K2Pd3Se4 in Fddd, neutral Pd-on-Se antisite, 36-atom cell / hybrid DFT (HSE06) / computed maximum gap around the Fermi energy 1.326 eV / computed occupied-unoccupied gap 1.326 eV
Sr$_{3}$Pt$_{4}$Zn$_{4}$ in Immm / AM05 (remark: doubtful) / density of electronic states g(E) within roughly 0.4 eV on either side of the Fermi level 0.339 states/eV per atom
CaMgSn$_{6}$ in P4/mmm, point defect $\mathrm{Ta_{Ca}}$, 1 in 4 / DFT (r2SCAN) / density of electronic states g(E) within roughly 0.4 eV on either side of the Fermi level 0.430 states/eV per atom
La$_{2}$Ni$_{2}$Ga in C2/c, point defect $\mathrm{In_{Ga}}$, 1 in 6 / DFT (LDA) / density of electronic states g(E) within roughly 0.4 eV on either side of the Fermi level 0.780 states/eV per atom
La3Co3Bi in P63/m, (0001) surface, 4.2 Å film / DFT-PBEsol / density of electronic states g(E) within roughly 0.2 eV on either side of the Fermi level 0.504 states/eV per atom / maximum local spin moment 0.000 μB
TaW$_{4}$Ir$_{5}$ in P4/mmm / DFT-PBEsol / density of electronic states g(E) within roughly 0.4 eV on either side of the Fermi level 0.538 states/eV per atom
MnFe$_{5}$PtCo in Amm2 / DFT (r2SCAN) / length of lattice vector a 2.885 Å / b 8.328 Å / c 8.285 Å / calculated density 9.813 g/cm3 / ⟨d$_{NN}$⟩ 2.474 Å / average bond length from Co to its 8 closest atoms 2.455 Å
TiAgIn in C2/m, (100) surface plane, 14.3 Å film / PBEsol+SOC / net magnetization 0.24 μB per atom